Relaxed structures from a DFT study of the gas-phase reaction HfCp2Cl2 + cyclo[NHSiH2NHSiH2] → Hf(NHSiH2NHSiH2(cyclo[CHCHCHCHCH]))CpCl2; second reactant: a molecular model of a silazane ring of two Si, surface modeled: silicon nitride

They can include metastable forms and fragments. Learned potentials proposed many of the starting structures.

A free molecule (10 C, 2 Cl, 16 H, 1 Hf, 2 N and 2 Si atoms, singlet), relaxed in ωB97X-D3(BJ):
33
pbc="F F F"
Hf -0.245 -0.247 1.636
C -1.173 -2.172 2.913
H -1.366 -3.092 2.361
C -2.086 -1.109 3.113
H -3.104 -1.061 2.731
C -1.423 -0.089 3.833
H -1.849 0.873 4.116
C -0.105 -0.543 4.119
H 0.663 0.007 4.662
C 0.046 -1.828 3.558
H 0.95 -2.435 3.577
Cl 1.366 -1.843 0.741
Cl -2.2 0.025 0.248
N 0.509 1.585 2.233
H 0.518 2.026 3.138
Si 1.11 2.31 0.82
H 0.362 3.492 0.318
H 2.559 2.645 0.837
N 0.794 0.946 -0.25
H 1.623 0.369 -0.373
Si 0.062 1.232 -1.837
H -1.127 2.081 -1.627
H 1.055 1.959 -2.668
C -0.31 -0.398 -2.711
H -1.026 -0.965 -2.101
C 1.029 -1.004 -2.957
H 1.626 -1.496 -2.187
C 1.367 -0.801 -4.26
H 2.311 -1.087 -4.729
C 0.265 -0.136 -4.941
H 0.265 0.154 -5.995
C -0.75 0.065 -4.058
H -1.714 0.536 -4.261
